Computed values

Q: What does ωB97M-V//r²SCAN+rVV10 give for an inhibitor layer of 1,3-diisopropylimidazol-2-ylidene (bound by IiPr → IiPr*) on amorphous Al2O3 with 7.2×10¹⁴ OH/cm² (1.11 nm² cell) (remark: r2SCAN+rVV10 missed its lab check on layers' densities and losses; one more molecule would fit; one patch of a glass that a learned potential made; the slab has a lower form)?
A: The coverage at saturation, defined by site exhaustion or by further molecules gaining over 0.5 eV less than the first is 0.9 molecules per nm².

Task: estimate the optB88-vdW//r²SCAN+rVV10 result for an inhibitor layer of trichloro(propyl)silane (bound by Si(nPr)Cl3 + H* → SiC3H7Cl2* + HCl) on amorphous SiO2 with 4.1×10¹⁴ OH/cm² (1.45 nm² cell) (remark: r2SCAN+rVV10 missed its lab check on layers' densities and losses; one patch of a glass that a learned potential made; the slab has a lower form; this layer may not form).
Answer: coverage at saturation, defined by site exhaustion or by further molecules gaining over 0.5 eV less than the first 2.8 molecules per nm²